DFT results

## tetragonal Ru2GaGe in P4/mmm, no. 123
r2SCAN results
Ru 4d partial density of states at the Fermi level per eV per Ru atom: 0.82
Ga 4s partial density of states at the Fermi level per eV per Ga atom: 0.040
Ga 4p partial density of states at the Fermi level per eV per Ga atom: 0.11
Ge 4s partial density of states at the Fermi level per eV per Ge atom: 0.063
Ge 4p partial density of states at the Fermi level per eV per Ge atom: 0.10